Calculated properties

At the DFT (PBEsol) level, the (11-20) surface of wurtzite ZnSe (space group P63mc) (6.0 Å film) shows a valence band maximum below the vacuum level of 5.92 eV. In the lab, ZnSe (F-43m) shows an ionisation energy of 6.7 eV (approximate).
At the DFT-LDA level, the (110) surface of antifluorite Na2Se (space group Fm-3m) (4.8 Å film) shows a valence band maximum below the vacuum level of 4.63 eV.